Q: What does r2SCAN+D3(BJ) give for a two-dimensional (2D) nanosheet of monoclinic ordered PtS₀.₂₅SeTe₀.₇₅ (#6) (2 layers thick) (remark: doubtful)?
A: The work function is 4.5 eV.

Q: What does SCAN+rVV10 give for the (101̄0) trigonal In₆PtSr₂ surface (#164) (11.2-Å-thick slab)?
A: The work function is 3.1 eV.